According to r2SCAN meta-GGA, the (190) face of Al2InN3 (Cmc2_1, no. 36) has a surface energy per unit area of 2.02 J m⁻².

At the r2SCAN+rVV10 level, the (110) surface of PbSnS2 (Pmc21) shows a surface energy per unit area of 0.40 J m⁻².

According to r2SCAN meta-GGA, the (10-10) face of C14 Mn2Ti has a surface energy per unit area of 1.99 J m⁻².

According to r2SCAN meta-GGA, the (110) face of SnLaO (Cmcm, no. 63) (remark: perhaps lowered by a distortion) has a surface energy per unit area of 0.56 J m⁻².

According to r2SCAN meta-GGA, the (111) face of CuPt2Tm (P4/mmm, no. 123) has a surface energy per unit area of 1.49 J m⁻².

According to r2SCAN meta-GGA, the (001) face of CaSiP2 (P4_12_12, no. 92) has a surface energy per unit area of 0.75 J m⁻².

According to r2SCAN meta-GGA, the (102) face of AlNi4 (P4/mmm, no. 123) has a surface energy per unit area of 2.67 J m⁻².

According to r2SCAN meta-GGA, the (170) face of Ga2NiDy (Cmcm, no. 63) (no spin) has a surface energy per unit area of 1.44 J m⁻².